## Hf2Mg2Ti [I4/mmm], neutral missing Hf atom, 25-atom simulation cell
r2SCAN meta-GGA results
average outward breathing displacement of the defect's nearest neighbours: 0.011 angstrom
largest displacement of a host atom: 0.101 angstrom

## LuO4Y, thin (010)-oriented layer, around 7 Å in thickness, indices relative to the ordered structure's axes, outermost Lu exchanged for La
HSE12 results
IP: 5.23 eV

## GeIr2La [I41/amd]
r2SCAN meta-GGA results
lattice constant a: 4.193 angstrom
c: 36.04 angstrom

## BaS3Sc2 [P-3m1], (11-20)-oriented surface, t_film = 7.6 Å
vdW-DF3-opt2 results
computed energy band gap: 0.00 eV

## Au3HfNaTe4 [P-43m], neutral Hf-on-Na antisite, 36-atom simulation cell
r2SCAN meta-GGA results
computed largest gap near E_F: 0.798 eV
computed gap between the highest occupied and lowest unoccupied levels: 0.000 eV

## BeMgTe4Zn2 [P3m1], (11-20)-oriented surface, t_film = 6.4 Å
r2SCAN meta-GGA results
computed lowest direct bandgap: 2.428 eV

## C11b molybdenum digermanide, (100)-oriented surface, t_film = 9.9 Å
r2SCAN meta-GGA results
vacuum work function: 4.70 eV

## O6RuSr2Ti [Fm-3m], neutral missing Sr atom, 40-atom host supercell, chemical potentials taken from the elemental phases
DFT-LDA results
remark: doubtful: it includes the strain energy of another functional's geometry
ΔE_f: 7.18 eV